Simulation summary

Ir5WTi6 in Cmmm, (010) slab, 6.4 Å film by DFT (PBEsol) -> surface energy 2.28 J/m²
Mg2CdZn2Se5 in I-4m2, (100) surface, 8.2 Å film by DFT (PBEsol) -> E_vac − E_CBM 3.93 eV
L10 manganese aluminum, Lu on the Mn site, 1 in 16 by DFT (r2SCAN) -> a-axis lattice constant 2.748 Å, lattice parameter c 3.721 Å, average nearest-neighbor distance at the 12-coordinate dopant site 2.823 Å, relative change in volume per atom 4.805 %
Zn2PdAg3Mg2 in Fmmm by DFT (PBEsol) (remark: doubtful: the cell and its end members may not have kept one structure) -> E_mix (ref. MgAg2Zn and MgPd2Zn, both P4/mmm) 13.79 meV/atom
B1 aluminum nitride by hybrid DFT (HSE06) -> hole effective mass (harmonic mean over directions) 0.563 m₀
AlIn2PAs2 in I-4m2 by DFT (r2SCAN) -> hole effective mass (harmonic mean over directions) 0.170 m₀
Ga2SbS4 in I4/m, (100) surface, 7.2 Å film by DFT (r2SCAN) -> density of states within about 0.2 eV of the Fermi energy 0.694 states/eV per atom
Fe2Pd8Ag in C2/m, (100) surface, 19.8 Å film by DFT (PBEsol) (remark: doubtful: the result may have an error that comes from the set-up or the analysis) -> highest spin magnetic moment among all atomic sites 3.404 μB
Y2Mg6Ca in P6/mmm, (11-20) slab, 13.5 Å film by optB88-vdW -> electron work function 3.78 eV
VTi2Hf2Se10 in C2/m, nanosheet, 2 layers by rVV10 -> calculated E_gap 0.00 eV
AlGa5As2Sb4 in Cm, neutral Sb monovacancy (site 4 of 4), 36-atom cell by DFT (r2SCAN) -> calculated energy gap between occupied and unoccupied states 0.000 eV
Pd2RhV2 in I4/mmm, (110) slab, 5.7 Å film by DFT (r2SCAN) -> density of states within about 0.2 eV of the Fermi energy 1.126 states/eV per atom
ordered AlAs0.875Sb0.125 in Cm by DFT (r2SCAN) -> a-axis lattice constant 13.46 Å, lattice constant b 4.061 Å, lattice parameter c 14.06 Å
Mn2MoB4 in Immm, neutral antisite B on the Mn sublattice, 35-atom cell, from the pure elements by hybrid DFT (HSE06) (remark: doubtful: it includes the strain energy of another functional's geometry) -> ΔEf 3.04 eV
Y2HfP3 in P-3m1, Ti substituting for Y, 1 in 8 by hybrid DFT (HSE06) -> density of states within about 0.4 eV of the Fermi energy 0.257 states/eV per atom
NiCdF4 in Cmmm, (100) slab, 10.4 Å film by hybrid DFT (HSE06) (remark: doubtful) -> calculated E_gap 4.53 eV
NiLaGe in P63/mmc by PET-OMat-S (machine-learned potential) -> elastic modulus C44 29.33 GPa, Poisson's ratio (Hill) 0.368, aggregate compressional wave velocity VP 4.040 km s⁻¹, speed of sound (shear waves, polycrystal) 1.847 km s⁻¹, Debye temperature from elastic constants 223.5 K
Ni2WNbGe2 in Pmn21 by r²SCAN-L (remark: doubtful: it includes the strain energy of another functional's geometry) -> formation enthalpy -0.23 eV atom⁻¹
Al16Ir7Ti6 in Fm-3m, neutral antisite Al on the Ti sublattice, 29-atom cell by DFT (r2SCAN) -> mean outward relaxation of the nearest neighbours around the defect 0.003 Å, maximum displacement of a host atom from its unrelaxed position 0.490 Å
CuAuYMg, thin film exposing the (110) face, about 7 Å thick by DFT (r2SCAN) -> electron work function 3.35 eV
Pt8Ni in I4/mmm by DFT (r2SCAN) -> formation enthalpy -0.04 eV atom⁻¹
Ti2HfN4 in Cmcm, neutral He in an interstitial position, 42-atom cell by BEEF-vdW -> density of states within about 0.4 eV of the Fermi energy 0.095 states/eV per atom
SnGe3SeTe3 in Pm, neutral antisite Se on the Te sublattice (site 1 of 3), 32-atom cell, from the pure elements by DFT (LDA) (remark: doubtful: it includes the strain energy of another functional's geometry) -> ΔEf -0.08 eV
lithium titanium pyrophosphate in P21, Si on the P site (site 2 of 2), 1 in 8 by B3LYP -> calculated widest band gap in the vicinity of the Fermi level 2.849 eV, calculated energy gap between occupied and unoccupied states 0.571 eV, total spin moment ms of the cell 3 μB, highest spin magnetic moment among all atomic sites 0.760 μB